Computed values

amorphous InGaZnO4 of low density (5.53 g/cm³), O atom (of a hydroxyl; neighbours Ga at 1.95 Å (which has 4 O), Ga at 2.17 Å (5 O), Zn at 2.20 Å (5 O); H at 0.976 Å; 0.98 Å from the defect) at interstitial H (charge +1; as a hydroxyl; nearest metals Ga at 2.4 Å, Ga at 2.6 Å, Zn at 2.6 Å, Zn at 2.9 Å and Ga at 3.0 Å), 1 eV broadening, energy scale calibrated to ZnO's measured peak; r²SCAN with a full core hole (remark: such values missed their lab check; a learned potential made the glass); O K-edge absorption threshold (taken at a cross-section of 0.25 Mb): 534.07 eV; centroid energy of the O K-edge absorption spectrum between 528 and 548 eV: 539.24 eV; O K-edge XAS peak position (1st of 2 peaks): 536.2 eV; O K-edge XAS peak position (peak 2 of 2): 539.9 eV